DFT results

crystal & space group & system & functional & result \\
\hline
Cu & Fm-3m & B-C pair (interstitial B and interstitial C), 108-site cell, pair separation 2.87 Å, 2 common host neighbours, B with 6 and C with 6 Cu neighbours & r2SCAN meta-GGA & relaxation volume difference ΔΩ_rel (pair minus sum of isolated defects) 0.2 Å³; max. displacement of a matrix atom 0.27 Å; B Bader charge -0.24 e; shortest B-Cu interatomic distance 1.90 Å; C Bader charge -0.92 e; shortest C-Cu interatomic distance 1.88 Å \\
Al & Fm-3m & Ru-H pair (Ru on Al's site and interstitial H), 108-atom host supercell, defects separated by 1.72 Å, no host atom adjacent to both, 3 aluminum atoms next to the hydrogen & r2SCAN meta-GGA & relaxation volume difference ΔΩ_rel (pair minus sum of isolated defects) 1.1 Å³; max. displacement of a matrix atom 0.08 Å; Ru Bader charge -2.88 e; shortest Ru-Al interatomic distance 2.65 Å; Ru off-site displacement 0.17 Å; H Bader charge -0.90 e \\
Ir & Fm-3m & C-C pair (interstitial C), supercell of 108 sites, d(C–C) = 4.71 Å, no host neighbors in common, CN(C–Ir) = 6 each & r2SCAN meta-GGA & relaxation volume difference ΔΩ_rel (pair minus sum of isolated defects) 0.0 Å³; max. displacement of a matrix atom 0.12 Å; C Bader charge -0.61 e; shortest C-Ir interatomic distance 2.02 Å \\